Ag2AuCl6Cs3 (C2/m) | DFT-PBEsol (remark: without LO-TO splitting) | highest zone-center phonon: 348 cm-1
Ni3Si3Ti2Zr (P3m1), +1.5% biaxial strain in the (0001) plane | DFT-r2SCAN | calculated band gap: 0.76 eV
ordered InP0.75Sb0.25 (Amm2), +1.5% biaxial strain in the (100) plane | DFT-r2SCAN | longest distance from In to its first shell of neighbours: 2.785 Å | strain normal to the (100) plane: -0.957 %
chromium tetraphosphide (Immm) | DFT-HSE06 (remark: doubtful: it relaxed to a cell whose proportions differ from the given one's by over 8%) | formation energy: 0.10 eV/atom
tetragonal barium peroxide (I4/mmm), +1.5% uniaxial strain along [110], other dimensions held | r2SCAN+D4 | energy relative to the unstrained cell: 1.312 meV/atom | uniaxial stress, positive in tension: 2.203 GPa
CuCd2GaSe4 (I-4), -1.2% biaxial strain in the (110) plane | DFT-r2SCAN | calculated band gap: 0.51 eV
YAuGa (P63/mmc) | DFT-PBEsol | volume: 20.2 Å³/atom
Ag2In3 (P-3m1) | DFT-HSE06 | formation energy: -0.01 eV/atom
SrPtZnAl2 (I4mm) | PET-OMat-S (machine-learned potential) | bulk modulus: 65 GPa
ScInNb2O8 (P2) | DFT-r2SCAN | mean distance from In to its 6 nearest neighbours: 2.169 Å | mean distance from Sc to its 6 nearest neighbours: 2.135 Å
Li2PdGa (F-43m) | DFT (LDA) | formation energy: -0.57 eV/atom
B2Cu2S3Se (C2), +2% biaxial strain in the (001) plane, other dimensions held | DFT-PBEsol | lowest optical phonon at the zone centre (negative if imaginary): 88.92 cm⁻¹ | mean electronic relative permittivity: 8.974 | long-wavelength refractive index (mean over directions): 2.996